We ran PBE on PbBi (space group C2/m) (+0.5% uniaxial strain along [100]) and found that its electronic density of states near the Fermi level (within about 0.2 eV) is 0.548 states/eV per atom, its E_strained − E_unstrained is 0.042 meV/atom and its uniaxial stress (tension positive) is 0.061 GPa.
When cesium-I ((111) plane strained biaxially by +1.5%) is calculated with PBEsol, the electronic density of states near the Fermi level (within about 0.2 eV) is 1.263 states/eV per atom, the average Fermi velocity is 5.399 10⁵ m/s, the E_strained − E_unstrained is 0.107 meV/atom and the average of the two in-plane principal stresses (tension taken as positive) is 0.044 GPa.
We ran PBE+rVV10L on orthorhombic RuWO₅ (space group Amm2, orthorhombic) and found that its electronic density of states near the Fermi level (within about 0.2 eV) is 0.247 states/eV per atom.
We ran PBE on tetragonal Fe₄CoNi₃ (space group I4/mmm, tetragonal) (+3% [001] uniaxial strain) and found that its electronic density of states near the Fermi level (within about 0.2 eV) is 0.804 states/eV per atom, its spin polarization around the Fermi energy is -44.07 % and its largest atomic spin magnetic moment is 2.674 μB.
When palladium (Pd) is calculated with PBE, the electronic density of states near the Fermi level (within about 0.2 eV) is 2.249 states/eV per atom, the average Fermi velocity is 2.745 10⁵ m/s, the isotropic shear modulus μ (Hill approximation) is 43.39 GPa, the E_VRH is 119.9 GPa, the elastic tensor component C11 is 200.9 GPa and the elastic tensor component C12 is 152.1 GPa. Measurements on it find a shear modulus of 48 GPa (fcc, 293 K), a Young's modulus of 123 GPa (polycrystal, conventional grain size), a C11 of 224 GPa (fcc) and a C12 of 176 GPa (cubic, single crystal, 298 K, adiabatic).
When tetragonal Sb₂OTe₂ (space group P4/nmm, tetragonal) is calculated with LDA (remark: doubtful), the electronic density of states near the Fermi level (within about 0.2 eV) is 0.061 states/eV per atom.
When EuMnO2 (space group R-3m) (+2% biaxial strain in the (0001) plane) is calculated with r²SCAN (remark: not the ground state; doubtful), the electronic density of states near the Fermi level (within about 0.2 eV) is 0.666 states/eV per atom and the spin polarization around the Fermi energy is 63.80 %.
When tetragonal BaRu₂As₂ (space group I4/mmm, tetragonal) (at 20 gigapascals) is calculated with RPBE, the electronic density of states near the Fermi level (within about 0.2 eV) is 0.377 states/eV per atom.
We ran LDA+SOC on hexagonal Ca₇La (space group P6̄m2, hexagonal) ((0001) plane strained biaxially by -1%) and found that its electronic density of states near the Fermi level (within about 0.2 eV) is 1.587 states/eV per atom.
We ran LDA on tetragonal CdHg₃SeTe₃ (space group P4/mmm, tetragonal) and found that its electronic density of states near the Fermi level (within about 0.2 eV) is 0.514 states/eV per atom.
When CuSn4As3 (space group P-6m2) is calculated with PBE+D3(BJ), the electronic density of states near the Fermi level (within about 0.2 eV) is 0.465 states/eV per atom.
We ran PBEsol on monoclinic W₃GeSi₅ (space group Cm, monoclinic) (+4.5% [001]/[010] shear strain) (remark: doubtful) and found that its electronic density of states near the Fermi level (within about 0.2 eV) is 0.124 states/eV per atom.
We ran LAK on trigonal Co₂CuIn (space group P3m1, trigonal) and found that its electronic density of states near the Fermi level (within about 0.2 eV) is 0.834 states/eV per atom and its largest atomic spin magnetic moment is 2.147 μB.
When hexagonal TaSiC₂ (space group P6₃mc, hexagonal) (+4.5% [11̄00] uniaxial strain) is calculated with PBEsol, the electronic density of states near the Fermi level (within about 0.2 eV) is 0.357 states/eV per atom.
When tetragonal Sr₂RuSnO₆ (space group P4/mmm, tetragonal) is calculated with r2SCAN+rVV10, the electronic density of states near the Fermi level (within about 0.2 eV) is 0.189 states/eV per atom, the spin polarization around the Fermi energy is -91.74 % and the largest atomic spin magnetic moment is 1.460 μB.
When titanium nitride (TiN) ((001)-plane biaxial strain: +1.5%, cell clamped out of plane) is calculated with AM05, the electronic density of states near the Fermi level (within about 0.2 eV) is 0.419 states/eV per atom, the average Fermi velocity is 7.126 10⁵ m/s, the E_strained − E_unstrained is 9.676 meV/atom and the average of the two in-plane principal stresses (tension taken as positive) is 10.69 GPa.
We ran r2SCAN+rVV10 on trigonal Pb₂Cr₂Te₅ (space group P3̄m1, trigonal) and found that its electronic density of states near the Fermi level (within about 0.2 eV) is 0.240 states/eV per atom, its spin polarization around the Fermi energy is 70.59 % and its largest atomic spin magnetic moment is 3.376 μB.
We ran PBEsol on monoclinic CrTi₂HfN₄ (space group P2/m, monoclinic) ((001) plane strained biaxially by +1.6%) and found that its electronic density of states near the Fermi level (within about 0.2 eV) is 0.501 states/eV per atom, its spin polarization around the Fermi energy is 10.38 % and its largest atomic spin magnetic moment is 2.193 μB.
We ran PBEsol on monoclinic NiCu₃ (space group C2/m, monoclinic) ((001) plane strained biaxially by +0.75%) and found that its electronic density of states near the Fermi level (within about 0.2 eV) is 0.518 states/eV per atom, its E_strained − E_unstrained is 0.705 meV/atom and its average of the two in-plane principal stresses (tension taken as positive) is 1.527 GPa.
When orthorhombic Ti₄MoCN₄ (space group Imm2, orthorhombic) (+1.5% [010] uniaxial strain) is calculated with PBE, the electronic density of states near the Fermi level (within about 0.2 eV) is 0.479 states/eV per atom, the E_strained − E_unstrained is 3.829 meV/atom and the uniaxial stress (tension positive) is 7.668 GPa.
When ε-Cu₃Sn (space group Pmmn, orthorhombic) (-3% [001] uniaxial strain) is calculated with PBE+D3(BJ), the electronic density of states near the Fermi level (within about 0.2 eV) is 0.252 states/eV per atom.
We ran PBE on tetragonal CaZn₂Si₂ (space group P4/nmm, tetragonal) and found that its electronic density of states near the Fermi level (within about 0.2 eV) is 0.210 states/eV per atom.
When rhombohedral Al₄C₂Sn (space group R3m, rhombohedral) is calculated with r2SCAN+rVV10, the electronic density of states near the Fermi level (within about 0.2 eV) is 0.211 states/eV per atom.
We ran PBE on tetragonal Cd₇Sb (space group P4/mmm, tetragonal) (remark: doubtful) and found that its electronic density of states near the Fermi level (within about 0.2 eV) is 0.425 states/eV per atom.
We ran GFN1-xTB (tight binding) on monoclinic Si₂CGe (space group Pm, monoclinic) (+0.8% [001] uniaxial strain) and found that its electronic density of states near the Fermi level (within about 0.2 eV) is 0.060 states/eV per atom, its E_strained − E_unstrained is 0.576 meV/atom and its uniaxial stress (tension positive) is 1.312 GPa.
We ran r²SCAN on rhombohedral KRbCu₂O₃ (space group R3̄m, rhombohedral) (at 3 gigapascals) and found that its electronic density of states near the Fermi level (within about 0.2 eV) is 0.505 states/eV per atom.
When hexagonal CoAg (space group P6̄m2, hexagonal) (uniaxially strained by -3% along [112̄0], zero transverse strain) is calculated with WC, the electronic density of states near the Fermi level (within about 0.2 eV) is 1.113 states/eV per atom, the average Fermi velocity is 3.092 10⁵ m/s, the spin polarization around the Fermi energy is -73.54 % and the largest atomic spin magnetic moment is 1.779 μB.
When orthorhombic WPt (space group Pmma, orthorhombic) ((100) plane strained biaxially by -3%) is calculated with r²SCAN, the electronic density of states near the Fermi level (within about 0.2 eV) is 0.574 states/eV per atom, the average Fermi velocity is 4.534 10⁵ m/s, the E_strained − E_unstrained is 63.69 meV/atom and the average of the two in-plane principal stresses (tension taken as positive) is -23.98 GPa.
We ran PBE on tetragonal Ti₅Te₄ (space group I4/m, tetragonal) (at 4 gigapascals) and found that its electronic density of states near the Fermi level (within about 0.2 eV) is 0.717 states/eV per atom.
We ran PBE on tetragonal La₂Mn₃AuSi₄ (space group P4̄m2, tetragonal) and found that its electronic density of states near the Fermi level (within about 0.2 eV) is 0.697 states/eV per atom, its spin polarization around the Fermi energy is -20.31 % and its largest atomic spin magnetic moment is 2.980 μB.
We ran PBEsol on W2CoAg (space group Pmmm) (on the lattice of Ru2CoAg) and found that its electronic density of states near the Fermi level (within about 0.2 eV) is 0.820 states/eV per atom, its average Fermi velocity is 3.005 10⁵ m/s and its largest atomic spin magnetic moment is 0.000 μB.
We ran PBEsol on orthorhombic PbSi₃ (space group Fmm2, orthorhombic) (remark: doubtful) and found that its electronic density of states near the Fermi level (within about 0.2 eV) is 0.074 states/eV per atom.